Simulation summary

At the r²SCAN+U+rVV10 level, Cs2HgMnCl6 in Fm-3m, #225 shows a magnetic transition temperature from mean-field theory (MFT) of 44 K, a Weiss temperature θW of -132 K, a magnon band width of 9.1 meV and a fastest spin-wave speed of 7.1 km/s.